Relaxed structures from a DFT study of the aqueous equilibrium [TaO(OH)3(H2O)2] + C7H6O3 ⇌ [Ta(C7H4O3)(OH)3(H2O)] + 2 H2O; ligand, in any protonation state: salicylate

They can include metastable forms and fragments. Learned potentials proposed many of the starting structures.

A dissolved species (7 C, 9 H, 7 O and 1 Ta atoms, singlet), relaxed in B3LYP-D4 in a continuum of water:
24
pbc="F F F"
Ta -0.15 1.521 -1.632
O -0.075 1.036 0.294
C -0.164 -0.083 1.022
C 0.186 -0.021 2.383
C 0.096 -1.153 3.187
C -0.347 -2.373 2.652
C -0.697 -2.44 1.309
C -0.613 -1.31 0.472
C -1.014 -1.441 -0.954
O -0.844 -0.397 -1.733
O -1.493 -2.485 -1.404
H 0.528 0.934 2.788
H 0.374 -1.087 4.242
H -0.417 -3.261 3.284
H -1.044 -3.38 0.878
O -1.912 2.263 -1.751
O 0.254 1.45 -3.514
O 0.782 3.147 -1.218
O 1.889 0.461 -1.553
H -2.168 3.161 -1.49
H 0.784 0.822 -4.026
H 1.158 3.459 -0.383
H 2.317 0.402 -0.682
H 2.57 0.776 -2.17

A dissolved species (7 C, 11 H, 8 O and 1 Ta atoms, singlet), relaxed in B3LYP-D4 in a continuum of water:
27
pbc="F F F"
Ta -0.583 1.927 2.094
O 0.461 -0.434 -3.323
C 0.634 -1.387 -2.383
C 1.037 -2.666 -2.798
C 1.228 -3.676 -1.86
C 1.022 -3.436 -0.491
C 0.623 -2.172 -0.076
C 0.422 -1.13 -1.003
C 0.001 0.211 -0.549
O -0.178 0.388 0.711
O -0.17 1.139 -1.388
H 1.196 -2.845 -3.863
H 1.543 -4.667 -2.198
H 1.174 -4.233 0.238
H 0.458 -1.965 0.983
O -1.071 3.593 2.914
O 1.268 2.38 1.717
O -0.188 0.951 3.703
O -2.4 1.261 1.881
O -0.988 3.072 0.169
H -1.924 3.288 0.025
H 0.183 0.393 -2.849
H -0.868 0.465 4.195
H 1.849 2.033 1.026
H -1.302 4.429 2.483
H -2.708 0.615 1.229
H -0.718 2.466 -0.585

A dissolved species (7 C, 9 H, 7 O and 1 Ta atoms, singlet), relaxed in B3LYP-D4 in a continuum of water:
24
pbc="F F F"
Ta 0.077 1.105 -2.135
O -0.903 0.756 -0.406
C -0.77 0.064 0.709
C -1.845 0.038 1.624
C -1.75 -0.677 2.809
C -0.581 -1.393 3.131
C 0.487 -1.376 2.25
C 0.418 -0.656 1.033
C 1.554 -0.642 0.127
O 1.581 -0.068 -0.981
O 2.631 -1.294 0.532
H -2.75 0.595 1.37
H -2.598 -0.683 3.499
H -0.517 -1.955 4.065
H 1.399 -1.924 2.488
O -0.637 -0.645 -2.68
O 1.471 1.079 -3.467
O 0.789 2.689 -1.215
O -1.25 2.134 -3.094
H 3.333 -1.223 -0.143
H -1.2 -1.211 -2.133
H 2.34 0.654 -3.418
H 0.62 2.928 -0.293
H -1.898 1.704 -3.672

A dissolved species (7 C, 9 H, 7 O and 1 Ta atoms, singlet), relaxed in B3LYP-D4 in a continuum of water:
24
pbc="F F F"
Ta -0.053 2.07 -0.832
O 0.625 0.746 0.485
C 0.309 -0.499 0.861
C 1.232 -1.213 1.648
C 0.943 -2.506 2.074
C -0.271 -3.117 1.726
C -1.189 -2.415 0.952
C -0.922 -1.106 0.506
C -1.947 -0.402 -0.307
O -1.624 0.767 -0.814
O -3.065 -0.883 -0.51
H 2.173 -0.727 1.914
H 1.673 -3.047 2.682
H -0.495 -4.133 2.058
H -2.139 -2.874 0.674
O 1.662 2.933 -0.801
O -0.964 3.301 0.321
O 0.876 0.511 -2.234
O -0.664 2.749 -2.528
H 2.468 2.708 -0.316
H -0.561 4.063 0.764
H 1.203 0.827 -3.093
H 1.576 -0.054 -1.866
H -0.847 2.299 -3.365

A dissolved species with 12 outer waters (7 C, 33 H, 19 O and 1 Ta atoms, singlet), relaxed in B3LYP-D4 in a continuum of water:
60
pbc="F F F"
Ta -1.399 -0.452 0.322
O -0.226 -1.662 1.459
C -0.086 -2.985 1.584
C 1.085 -3.48 2.191
C 1.28 -4.85 2.342
C 0.311 -5.761 1.896
C -0.852 -5.279 1.305
C -1.074 -3.899 1.135
C -2.349 -3.452 0.514
O -2.486 -2.175 0.243
O -3.262 -4.244 0.259
H 1.832 -2.763 2.538
H 2.198 -5.213 2.811
H 0.465 -6.835 2.012
H -1.619 -5.973 0.957
O 0.08 0.818 0.383
O -2.39 0.334 1.737
O -0.217 -1.444 -1.303
O -2.385 0.314 -1.116
H 1.029 0.603 0.58
H -2.022 0.902 2.478
H -0.121 -0.953 -2.162
H 0.715 -1.709 -1.05
H -2.497 0.21 -2.108
O 0.773 -0.104 3.585
H 0.484 -0.657 2.825
H 1.658 0.204 3.34
O 2.721 0.406 0.621
H 3.012 1.215 0.125
H 3.152 0.45 1.487
O 2.314 -1.996 -0.675
H 2.354 -2.711 -0.02
H 2.557 -1.179 -0.179
O 2.077 4.528 0.861
H 1.165 4.166 0.997
H 1.946 5.398 0.456
O 0.701 2.115 -1.988
H 1.619 2.396 -1.781
H 0.438 1.615 -1.18
O -1.184 1.857 3.543
H -0.412 1.245 3.617
H -0.908 2.532 2.888
O 0.158 -0.001 -3.56
H 0.869 -0.285 -4.154
H 0.476 0.825 -3.108
O 3.161 2.685 -0.799
H 2.848 3.424 -0.211
H 4.023 2.959 -1.146
O -0.37 3.347 1.249
H -1.039 3.661 0.614
H -0.182 2.428 0.931
O -2.583 0.213 -3.748
H -2.785 1.163 -3.92
H -1.613 0.131 -3.887
O -1.892 3.153 -1.427
H -0.953 3.054 -1.685
H -2.14 2.24 -1.172
O -3.134 2.928 -3.901
H -2.628 3.421 -4.564
H -2.689 3.124 -3.04

A dissolved species with 12 outer waters (7 C, 33 H, 19 O and 1 Ta atoms, singlet), relaxed in B3LYP-D4 in a continuum of water:
60
pbc="F F F"
Ta 0.283 0.678 0.908
O 1.119 -0.718 2.125
C 0.661 -1.715 2.894
C 1.549 -2.302 3.816
C 1.136 -3.355 4.626
C -0.173 -3.854 4.534
C -1.055 -3.283 3.626
C -0.665 -2.21 2.8
C -1.655 -1.631 1.862
O -1.317 -0.555 1.204
O -2.779 -2.131 1.707
H 2.566 -1.91 3.877
H 1.84 -3.794 5.337
H -0.496 -4.682 5.17
H -2.077 -3.656 3.542
O 2.031 1.353 0.536
O -0.221 1.906 2.263
O 0.678 -0.743 -0.749
O -0.717 1.658 -0.463
H 2.961 0.983 0.532
H -0.068 2.897 2.253
H 1.262 -0.374 -1.473
H -0.135 -1.095 -1.217
H -0.785 1.423 -1.422
O 4.478 0.342 0.481
H 4.19 -0.605 0.502
H 4.882 0.47 -0.391
O -3.633 2.309 -3.008
H -3.644 3.276 -3.07
H -3.69 2.109 -2.036
O -3.852 -1.159 -0.682
H -3.559 -1.497 0.195
H -3.061 -1.295 -1.253
O 2.268 2.919 -1.712
H 3.151 3.317 -1.743
H 2.22 2.46 -0.839
O 2.115 0.319 -2.735
H 2.23 1.268 -2.494
H 3.014 -0.036 -2.799
O -1.489 -1.405 -2.138
H -1.395 -2.141 -2.788
H -1.431 -0.564 -2.65
O -3.555 1.58 -0.384
H -3.712 0.606 -0.456
H -2.583 1.654 -0.275
O -1.194 1.136 -3.091
H -0.604 1.424 -3.802
H -2.049 1.627 -3.207
O -0.026 4.317 -0.688
H 0.836 4.124 -1.108
H -0.408 3.412 -0.595
O 3.255 -2.072 0.755
H 2.498 -1.613 1.176
H 2.906 -2.372 -0.098
O 0.18 4.524 2.03
H 0.183 4.556 1.037
H 1.076 4.781 2.297
O -1.233 -3.548 -3.849
H -1.912 -3.574 -4.541
H -0.392 -3.544 -4.333

A dissolved species with 12 outer waters (7 C, 35 H, 20 O and 1 Ta atoms, singlet), relaxed in B3LYP-D4 in a continuum of water:
63
pbc="F F F"
Ta 0.518 0.377 1.228
O 0.839 -1.378 -4.503
C 1.457 -2.297 -3.724
C 2.083 -3.387 -4.344
C 2.735 -4.345 -3.573
C 2.776 -4.234 -2.173
C 2.157 -3.154 -1.556
C 1.49 -2.171 -2.313
C 0.851 -1.013 -1.652
O 0.928 -0.935 -0.376
O 0.256 -0.141 -2.348
H 2.047 -3.465 -5.433
H 3.219 -5.191 -4.067
H 3.29 -4.99 -1.575
H 2.18 -3.049 -0.471
O 0.068 1.904 2.288
O 2.345 0.939 0.833
O 0.897 -0.788 2.685
O -1.318 -0.327 0.97
O -0.042 1.73 -0.479
H -0.839 2.311 -0.379
H 0.463 -0.689 -3.887
H 0.224 -0.987 3.397
H 2.891 0.653 0.06
H 0.063 2.869 2.053
H -1.683 -0.573 0.08
H -0.105 1.204 -1.316
O 3.895 0.22 -1.307
H 3.873 -0.743 -1.425
H 3.501 0.569 -2.122
O 0.196 4.476 1.507
H 1.105 4.33 1.128
H 0.288 5.158 2.19
O -1.083 -1.142 4.491
H -1.452 -0.225 4.434
H -1.656 -1.666 3.879
O -1.973 3.503 0.157
H -1.296 4.052 0.618
H -2.388 4.079 -0.503
O -4.579 0.72 -0.855
H -4.69 1.521 -1.389
H -4.224 1.037 0.012
O -3.336 1.466 1.519
H -2.619 0.799 1.387
H -2.939 2.286 1.153
O -1.087 -2.13 7.067
H -1.981 -1.997 7.416
H -1.122 -1.767 6.149
O -2.435 -0.913 -1.426
H -1.785 -0.494 -2.015
H -3.2 -0.291 -1.366
O -1.976 1.455 4.114
H -1.184 1.681 3.575
H -2.683 1.452 3.438
O -2.432 -2.351 2.436
H -3.39 -2.208 2.419
H -2.055 -1.63 1.872
O 2.616 3.707 0.588
H 2.531 2.727 0.674
H 2.764 3.863 -0.357
O 2.717 -0.073 -6.199
H 2.028 -0.516 -5.663
H 2.265 0.171 -7.021

A dissolved species with 12 outer waters (7 C, 35 H, 20 O and 1 Ta atoms, singlet), relaxed in B3LYP-D4 in a continuum of water:
63
pbc="F F F"
Ta -0.277 0.141 1.404
O 0.153 -1.902 -4.178
C 0.665 -2.819 -3.326
C 1.359 -3.913 -3.865
C 1.904 -4.875 -3.021
C 1.768 -4.768 -1.626
C 1.093 -3.677 -1.09
C 0.539 -2.685 -1.922
C -0.136 -1.507 -1.339
O -0.066 -1.353 -0.069
O -0.753 -0.696 -2.088
H 1.456 -3.991 -4.95
H 2.437 -5.726 -3.452
H 2.189 -5.532 -0.969
H 0.985 -3.57 -0.01
O -0.76 1.739 2.333
O 1.231 0.941 0.482
O 0.817 -0.754 2.731
O -1.839 -0.936 1.994
O -1.608 0.926 -0.15
H -2.455 1.433 -0.017
H -0.358 -1.252 -3.626
H 0.37 -1.348 3.382
H 1.832 0.63 -0.254
H -1.009 2.616 1.918
H -2.719 -0.49 2.072
H -1.589 0.434 -1.003
O -2.539 1.502 4.461
H -1.84 1.627 3.778
H -2.719 2.392 4.801
O 2.933 0.189 -1.404
H 3.3 -0.7 -1.181
H 2.665 0.155 -2.351
O 0.578 3.387 -0.73
H 0.859 2.592 -0.224
H 0.315 3.006 -1.596
O 2.14 0.351 -4.086
H 1.431 0.997 -3.869
H 1.649 -0.454 -4.326
O -3.626 2.512 0.469
H -2.957 3.212 0.678
H -4.206 2.878 -0.215
O 3.972 -2.2 -0.525
H 3.457 -2.939 -0.886
H 3.685 -2.133 0.42
O 0.028 1.893 -3.079
H -0.307 1.057 -2.694
H -0.667 2.182 -3.69
O -1.426 3.965 1.046
H -0.745 3.884 0.33
H -1.297 4.842 1.479
O -4.158 0.519 2.413
H -3.738 0.904 3.215
H -4.077 1.229 1.741
O -0.966 -2.258 4.203
H -0.912 -3.213 4.044
H -1.472 -1.895 3.434
O 3.259 -1.878 2.098
H 2.379 -1.482 2.307
H 3.293 -2.696 2.616
O -1.101 6.408 2.274
H -1.931 6.737 2.655
H -0.491 6.36 3.028

A dissolved species with 12 outer waters (7 C, 30 H and 15 O atoms, singlet), relaxed in B3LYP-D4 in a continuum of water:
52
pbc="F F F"
O 2.423 -0.132 -1.807
C 3.185 -1.191 -1.447
C 4.408 -1.385 -2.104
C 5.219 -2.462 -1.758
C 4.829 -3.363 -0.754
C 3.62 -3.172 -0.097
C 2.779 -2.09 -0.427
C 1.504 -1.87 0.276
O 0.749 -0.922 -0.042
O 1.211 -2.698 1.236
H 4.702 -0.68 -2.884
H 6.169 -2.604 -2.279
H 5.471 -4.206 -0.49
H 3.305 -3.862 0.687
H 1.597 -0.17 -1.253
H 0.298 -2.493 1.713
O 3.371 2.36 -0.873
H 3.671 2.914 -1.609
H 3.117 1.508 -1.287
O -0.947 -2.355 2.491
H -1.703 -2.16 1.883
H -0.881 -1.566 3.09
O -0.735 3.506 -1.942
H -0.228 3.269 -2.733
H -0.088 3.431 -1.188
O 0.945 3.281 0.171
H 0.582 2.531 0.7
H 1.813 2.963 -0.172
O -0.671 -0.1 4.018
H -0.322 0.401 3.245
H -1.558 0.304 4.153
O -1.72 -0.965 -1.502
H -2.015 -0.022 -1.527
H -0.834 -0.944 -1.092
O -2.655 1.635 -1.411
H -3.446 1.826 -1.966
H -1.979 2.324 -1.636
O -2.88 1.055 1.245
H -3.015 0.084 1.16
H -2.898 1.381 0.311
O -0.136 1.157 1.587
H 0.169 0.387 1.062
H -1.117 1.165 1.455
O -2.972 -1.689 0.775
H -2.586 -1.536 -0.13
H -3.772 -2.22 0.65
O -4.897 2.144 -2.967
H -5.242 1.338 -3.384
H -5.638 2.477 -2.437
O -3.123 1.286 4.006
H -3.148 1.315 3.023
H -3.929 0.814 4.262

A dissolved species (7 C, 9 H, 7 O and 1 Ta atoms, singlet), relaxed in B3LYP-D4 in a continuum of water:
24
pbc="F F F"
Ta 1.407 -0.104 -1.722
O -0.021 0.829 -0.701
C -0.858 0.525 0.298
C -1.549 1.574 0.932
C -2.439 1.308 1.968
C -2.662 -0.01 2.395
C -1.985 -1.052 1.77
C -1.077 -0.811 0.72
C -0.394 -1.966 0.083
O 0.523 -1.707 -0.822
O -0.665 -3.132 0.38
H -1.368 2.595 0.59
H -2.965 2.136 2.451
H -3.359 -0.217 3.21
H -2.148 -2.083 2.088
O 2.135 1.609 -2.201
O 2.996 -1.147 -2.03
O 2.434 0.128 0.315
O 0.502 -0.458 -3.374
H 0.585 0.075 -4.18
H 2.103 0.827 0.904
H 1.821 2.497 -1.975
H 3.58 -1.619 -1.419
H 3.403 0.202 0.32

A dissolved species (7 C, 11 H, 8 O and 1 Ta atoms, singlet), relaxed in B3LYP-D4 in a continuum of water:
27
pbc="F F F"
Ta 0.993 2.531 -1.024
O 0.849 -3.002 1.304
C -0.412 -2.59 1.055
C -1.467 -3.476 1.321
C -2.781 -3.091 1.074
C -3.073 -1.817 0.557
C -2.032 -0.936 0.293
C -0.692 -1.3 0.534
C 0.408 -0.358 0.239
O 0.097 0.802 -0.218
O 1.606 -0.702 0.436
H -1.233 -4.465 1.721
H -3.593 -3.793 1.284
H -4.106 -1.523 0.364
H -2.237 0.057 -0.109
O -0.609 3.402 -1.641
O 2.25 3.873 -1.573
O 0.792 3.155 0.809
O 1.216 1.365 -2.562
O 2.868 1.471 -0.289
H 1.453 -2.258 1.046
H -0.954 3.276 -2.539
H 3.217 3.842 -1.527
H 0.521 2.632 1.577
H 1.032 0.418 -2.636
H 3.308 1.916 0.453
H 2.578 0.572 0.05

A dissolved species (7 C, 9 H, 7 O and 1 Ta atoms, singlet), relaxed in B3LYP-D4 in a continuum of water:
24
pbc="F F F"
Ta 2.054 1.09 -0.611
O 0.089 1.222 -0.171
C -0.937 0.451 0.13
C -2.2 1.05 0.33
C -3.307 0.277 0.65
C -3.201 -1.121 0.784
C -1.971 -1.727 0.592
C -0.824 -0.965 0.264
C 0.457 -1.62 0.064
O 1.521 -1.041 -0.236
O 0.47 -2.933 0.219
H -2.278 2.134 0.226
H -4.274 0.764 0.799
H -4.078 -1.72 1.036
H -1.874 -2.809 0.692
O 3.795 0.322 -0.92
O 1.444 0.79 -2.455
O 2.467 2.95 -0.945
O 2.319 1.209 1.335
H 1.372 -3.275 0.064
H 4.059 -0.608 -0.864
H 0.52 0.739 -2.74
H 1.61 1.29 1.988
H 2.766 3.534 -0.231

A dissolved species (7 C, 11 H, 8 O and 1 Ta atoms, singlet), relaxed in B3LYP-D4 in a continuum of water:
27
pbc="F F F"
Ta 1.45 2.327 1.148
O -0.507 0.241 -2.367
C -0.881 -0.97 -1.911
C -1.461 -1.865 -2.825
C -1.868 -3.126 -2.406
C -1.708 -3.53 -1.069
C -1.135 -2.653 -0.159
C -0.713 -1.366 -0.557
C -0.104 -0.458 0.417
O 0.273 0.699 0.063
O 0.039 -0.868 1.635
H -1.584 -1.545 -3.862
H -2.317 -3.81 -3.131
H -2.03 -4.522 -0.749
H -1.003 -2.949 0.882
O -0.295 3.145 1.418
O 0.925 1.138 2.775
O 1.669 2.962 -0.667
O 2.907 1.037 1.072
O 2.475 3.698 2.021
H 0.436 -0.068 2.224
H 2.085 4.543 2.295
H 0.206 1.487 3.323
H -0.126 0.746 -1.611
H 1.314 2.616 -1.498
H -1.056 2.862 1.943
H 3.008 0.23 1.597

A dissolved species with 12 outer waters (7 C, 33 H, 19 O and 1 Ta atoms, singlet), relaxed in B3LYP-D4 in a continuum of water:
60
pbc="F F F"
Ta -0.601 -1.061 -0.202
O -1.95 0.049 0.81
C -2.594 -0.119 1.973
C -3.07 1.02 2.649
C -3.745 0.892 3.859
C -3.964 -0.375 4.422
C -3.505 -1.504 3.754
C -2.814 -1.404 2.531
C -2.363 -2.653 1.86
O -1.59 -2.534 0.806
O -2.701 -3.769 2.266
H -2.895 2 2.203
H -4.101 1.789 4.372
H -4.491 -0.474 5.374
H -3.67 -2.497 4.176
O 0.274 0.623 -0.682
O 0.908 -2.217 -0.595
O 0.49 -0.853 1.742
O -1.5 -1.325 -1.829
H -1.199 -1.35 -2.798
H 0.472 0.052 2.172
H 0.187 1.433 -0.126
H 1.697 -2.283 0.001
H 1.431 -1.172 1.722
O 4.146 -3.865 2.681
H 4.58 -4.526 2.118
H 4.854 -3.536 3.258
O 2.879 -1.909 1.215
H 3.371 -2.588 1.734
H 3.543 -1.285 0.826
O -2.556 2.504 -0.549
H -2.433 1.623 -0.138
H -2.124 2.423 -1.426
O 4.53 -0.079 0.05
H 5.208 -0.486 -0.511
H 3.933 0.402 -0.576
O -0.786 2.201 -2.732
H -0.413 1.478 -2.183
H -0.842 1.849 -3.646
O -0.068 3.095 0.6
H -0.992 3.072 0.259
H 0.471 3.473 -0.134
O 1.903 -1.952 -3.171
H 1.584 -2.037 -2.241
H 2.528 -1.212 -3.151
O 1.328 3.769 -1.728
H 0.586 3.359 -2.228
H 1.982 3.041 -1.679
O 2.762 1.262 -1.579
H 2.866 1.018 -2.511
H 1.873 0.913 -1.316
O -0.574 -1.417 -4.245
H 0.371 -1.547 -3.988
H -0.627 -0.527 -4.66
O 0.393 1.563 2.834
H 0.25 2.163 2.063
H -0.433 1.607 3.34
O -0.884 1.148 -5.319
H -1.718 1.259 -5.804
H -0.197 1.475 -5.923

A dissolved species with 12 outer waters (7 C, 33 H, 19 O and 1 Ta atoms, singlet), relaxed in B3LYP-D4 in a continuum of water:
60
pbc="F F F"
Ta -0.147 -1.084 -0.746
O -1.793 -0.259 0.109
C -2.59 -0.578 1.131
C -3.498 0.392 1.599
C -4.332 0.116 2.678
C -4.282 -1.133 3.318
C -3.39 -2.095 2.861
C -2.537 -1.846 1.767
C -1.619 -2.919 1.315
O -0.912 -2.712 0.233
O -1.516 -3.992 1.928
H -3.524 1.362 1.098
H -5.028 0.882 3.028
H -4.936 -1.346 4.166
H -3.338 -3.071 3.345
O 0.461 0.7 -1.17
O 1.483 -2.049 -1.041
O 0.687 -0.687 1.284
O -0.938 -1.405 -2.457
H -0.952 -0.665 -3.116
H 0.309 0.1 1.775
H 0.274 1.535 -0.648
H 2.066 -2.543 -0.39
H 1.676 -0.622 1.366
O -2.009 3.988 -1.066
H -2.692 4.37 -0.496
H -2.374 3.114 -1.36
O 3.021 -3.21 0.759
H 3.252 -2.352 1.169
H 2.384 -3.652 1.371
O 3.181 -0.87 -2.933
H 3.433 -0.082 -2.414
H 2.575 -1.349 -2.322
O 3.367 -0.473 1.368
H 3.729 0 2.132
H 3.435 0.151 0.598
O -0.245 1.482 2.508
H -0.176 2.098 1.736
H -1.195 1.389 2.676
O -2.849 1.501 -1.855
H -2.501 0.898 -1.163
H -2.327 1.287 -2.646
O 3.195 1.122 -0.832
H 2.242 0.922 -0.982
H 3.195 2.083 -0.631
O 1.201 -4.62 2.289
H 0.248 -4.439 2.121
H 1.304 -4.524 3.248
O 0.12 2.917 0.222
H 0.966 3.394 0.075
H -0.61 3.432 -0.208
O -0.523 0.944 -3.818
H -0.098 1.111 -2.95
H 0.229 0.637 -4.382
O 2.724 3.845 -0.211
H 3.168 4.242 0.555
H 2.865 4.477 -0.934
O 1.679 -0.09 -5.104
H 2.244 -0.353 -4.333
H 2.221 0.53 -5.615

A dissolved species with 12 outer waters (7 C, 35 H, 20 O and 1 Ta atoms, singlet), relaxed in B3LYP-D4 in a continuum of water:
63
pbc="F F F"
Ta -0.759 0.892 -0.102
O -1.944 -4.056 3.104
C -3.086 -3.618 2.535
C -4.261 -4.358 2.745
C -5.459 -3.941 2.174
C -5.514 -2.781 1.382
C -4.355 -2.046 1.172
C -3.128 -2.444 1.739
C -1.902 -1.652 1.508
O -1.992 -0.596 0.792
O -0.806 -2.023 2.026
H -4.211 -5.258 3.361
H -6.366 -4.527 2.345
H -6.458 -2.461 0.936
H -4.376 -1.142 0.562
O -2.173 1.714 -1.056
O 0.665 2.048 -0.673
O -0.987 1.771 1.63
O -0.39 -0.515 -1.391
O 0.875 -0.232 1.029
H -1.23 -3.415 2.843
H -2.391 1.635 -2.031
H 1.518 2.348 -0.253
H -0.927 1.291 2.488
H 0.161 -1.339 -1.394
H 1.297 0.277 1.783
H 0.423 -1.015 1.45
O 2.958 3.036 0.263
H 3.548 2.349 0.645
H 3.342 3.274 -0.616
O 4.358 0.908 1.392
H 4.1 0.221 0.731
H 5.315 0.821 1.522
O 1.084 3.548 2.333
H 0.307 3.046 1.998
H 1.693 3.599 1.57
O -2.632 1.427 -3.662
H -1.76 1.045 -3.929
H -2.696 2.272 -4.133
O 1.317 2.597 -3.256
H 0.802 3.357 -3.57
H 0.996 2.433 -2.332
O 1.276 -2.629 -1.704
H 1.356 -2.493 -2.678
H 2.065 -2.192 -1.327
O -0.128 0.283 -3.975
H 0.443 1.079 -3.893
H -0.239 -0.009 -3.033
O 2.111 1.062 3.016
H 3.01 1.006 2.623
H 1.83 2 2.885
O 3.744 3.601 -2.319
H 2.942 3.232 -2.759
H 4.48 3.055 -2.636
O 1.288 -2.061 -4.427
H 0.84 -1.182 -4.384
H 2.165 -1.882 -4.8
O 3.132 -0.751 -0.46
H 2.292 -0.572 0.027
H 3.104 -0.151 -1.221
O -0.509 0.274 3.96
H -0.608 -0.603 3.547
H 0.45 0.446 3.899

A dissolved species with 12 outer waters (7 C, 35 H, 20 O and 1 Ta atoms, singlet), relaxed in B3LYP-D4 in a continuum of water:
63
pbc="F F F"
Ta -0.197 1.316 -0.905
O 0.035 -4.073 1.743
C -1.265 -3.71 1.615
C -2.254 -4.612 2.03
C -3.599 -4.276 1.896
C -3.981 -3.043 1.344
C -3.001 -2.153 0.92
C -1.635 -2.467 1.046
C -0.598 -1.515 0.591
O -0.972 -0.496 -0.076
O 0.619 -1.734 0.877
H -1.949 -5.569 2.457
H -4.363 -4.984 2.229
H -5.038 -2.785 1.247
H -3.278 -1.191 0.486
O -1.832 1.91 -1.716
O 0.931 2.781 -1.411
O -0.672 1.954 0.868
O 0.312 0.104 -2.343
O 1.698 0.525 0.002
H 0.577 -3.273 1.502
H -2.039 1.887 -2.696
H 1.913 2.706 -1.601
H -0.957 1.423 1.656
H 0.591 -0.846 -2.312
H 2.046 1.034 0.786
H 1.5 -0.389 0.34
O 1.272 -2.429 -2.395
H 0.925 -3.215 -1.909
H 2.196 -2.354 -2.113
O 0.269 1.103 -4.869
H 0.371 0.371 -5.496
H 0.357 0.693 -3.971
O 2.604 1.735 2.226
H 2.01 2.524 2.321
H 2.22 1.024 2.786
O -2.282 1.913 -4.343
H -2.91 1.229 -4.621
H -1.397 1.599 -4.659
O 3.537 2.673 -1.863
H 3.991 2.513 -0.996
H 3.76 1.906 -2.411
O 4.731 2.352 0.576
H 5.409 1.659 0.595
H 4.048 2.06 1.222
O 0.316 -4.713 -1.157
H 0.836 -5.485 -1.427
H 0.363 -4.708 -0.183
O 1.242 -0.437 3.35
H 1.519 -1 4.088
H 1.159 -1.032 2.577
O -1.329 0.585 3.107
H -0.456 0.174 3.309
H -1.919 -0.16 2.917
O 1.301 5.24 -0.132
H 1.12 4.41 -0.629
H 2.217 5.466 -0.357
O 0.836 3.809 2.227
H 1.108 4.429 1.513
H 0.21 3.207 1.76
O -4.119 1.533 -0.154
H -3.329 1.661 -0.725
H -4.781 1.138 -0.74
